{"formula": "sixth transition state in the aqueous cleavage of the Si-O bond of Si(NH2)2(OH)-OSiH3 (a cluster model of silicon oxynitride) by water (helped by NH3)", "case": "3 further explicit waters, etchant at 1 mol/L, associative path; at this point: Si-O breaks", "xc": "B3LYP-D4/C-PCM", "Si-O distance (bond to the leaving group) [Å]": 2.730, "magnitude of the imaginary frequency [cm-1]": 105}
{"formula": "fourth intermediate in the aqueous cleavage of the Si-O bond of Si(NH2)2(OH)-OSiH3 (a cluster model of silicon oxynitride) by HF with HCl", "case": "3 further explicit waters, etchant at 1 mol/L, its parts already together, associative path; at this point: adduct", "xc": "B3LYP-D4/C-PCM", "Si-O distance (bond to the leaving group) [Å]": 1.717, "Si-F distance (new bond) [Å]": 1.700, "angle between the new bond and the bond to the leaving group [degrees]": 94}
{"formula": "third saddle point along the neutral hydrolysis path of the Si-O bond of SiF3-OSi(OH)3 (cluster model for SiO2) in water", "case": "4 further explicit waters, in pure water, associative path; at this point: H transfer", "xc": "B3LYP-D4/C-PCM", "Si-O distance (bond to the leaving group) [Å]": 1.859, "magnitude of the imaginary frequency [cm-1]": 530}
{"formula": "third transition state in the aqueous cleavage of the Si-O bond of SiF3-OSn(OH)3 (a cluster model of a silicate of Sn) by acid hydrolysis with H3O⁺", "case": "3 further explicit waters, etchant at 1 mol/L, associative path; at this point: Si-O breaks", "xc": "B3LYP-D4/C-PCM", "Si-O distance (bond to the leaving group) [Å]": 2.491, "magnitude of the imaginary frequency [cm-1]": 51}
{"formula": "first transition state in the aqueous cleavage of the Si-O bond of Si(OH)3-OAs(OH)2 (a cluster model of arsenic-doped oxide) by F⁻ with NH4⁺", "case": "3 further explicit waters, etchant at 1 mol/L, its parts already together, associative path; at this point: Si-F forms", "xc": "B3LYP-D4/C-PCM", "Si-O distance (bond to the leaving group) [Å]": 1.638, "magnitude of the imaginary frequency [cm-1]": 164, "Si-F distance (forming bond) [Å]": 2.123, "angle between the forming bond and the bond to the leaving group [degrees]": 86}
{"formula": "third transition state for Si–O bond cleavage in Si(OH)2F-OSiH3 (SiO2 cluster model) by HF in water", "case": "4 further explicit waters, etchant at 1 mol/L, associative path; at this point: Si-O breaks", "xc": "B3LYP-D4/C-PCM", "Si-O distance (bond to the leaving group) [Å]": 2.182, "magnitude of the imaginary frequency [cm-1]": 129}
{"formula": "first intermediate in the aqueous cleavage of the Si-O bond of Si(CF3)(OH)2-OSiH3 (a cluster model of a low-k film or a silane's monolayer) by water", "case": "3 further explicit waters, in pure water, associative path; at this point: adduct", "xc": "B3LYP-D4/C-PCM", "Si-O distance (bond to the leaving group) [Å]": 1.651}
{"formula": "transition state 2 of the Si(OH)F2-OSi(OH)3 + H2F3⁻ reaction in aqueous solution (Si–O scission, cluster model of SiO2)", "case": "3 further explicit waters, etchant at 1 mol/L, associative path; at this point: H transfer", "xc": "B3LYP-D4/C-PCM", "Si-O distance (bond to the leaving group) [Å]": 1.633, "magnitude of the imaginary frequency [cm-1]": 538}